Calculated properties

ScAuGe in P4222 was studied in GGA-PBE, where its N(E) within ~0.4 eV of EF equals 0.693 states/eV per atom and its configurational energy (F-43m ordering taken as zero) equals 392.1 meV per atom.
Within GGA-PBE, CaGeHgSe3 in P-6 is found to have a hole effective mass (harmonic mean over directions) of 0.894 m_0, a C11 of 15.49 GPa, a C12 of 32.09 GPa, a C13 of 9.02 GPa and a C33 of 23.47 GPa.
LaLuO3 in P3m1 (+1.5% biaxial strain in the (0001) plane) was studied in GGA-PBE, where its volume per atom equals 15.0 Å^3/atom.
Within GGA-PBEsol, Cu2InGaO4 in P-3m1 (-1.2% uniaxial strain along [1-100]) is found to have a unit-cell parameter a of 3.113 Å, a cell parameter along the c axis of 11.57 Å, a density of 6.373 g cm⁻³, a ⟨dNN⟩ of 1.896 Å, a shortest O–neighbor distance in the first coordination shell of 1.833 Å and a longest O–X distance (X = first-shell neighbor) of 2.052 Å.
Al2LiPd in Fm-3m was studied in WC, where its computed band-gap energy equals 0.00 eV.
HfSi2O6 in C222 (-2.4% biaxial strain in the (100) plane) was studied in WC, where its computed Eg^dir equals 5.415 eV.
Within LDA, litharge (OPb) is found to have a G_VRH of 15.06 GPa, a VRH-averaged elastic modulus E of 39.25 GPa, a C11 of 78.45 GPa, a C12 of 74.69 GPa and a C13 of 20.19 GPa.
AlCu3 in Pmmn was studied in LDA, where its N(E) within ~0.2 eV of EF equals 0.333 states/eV per atom.